Simulation summary

r2SCAN+D3(BJ)-ATM run on wurtzite InN in P63mc, Ta substituting for In, 1 in 18 finished: substitution energy = -1.69 eV
r2SCAN+SOC run on TaAl in I41/amd (remark: doubtful: it includes the strain energy of another functional's geometry) finished: energy of formation = -0.23 eV/atom; vs experimental value: TaAl (phase not stated): formation enthalpy -19.2 kcal/mol, or -0.416 eV/atom (298 K)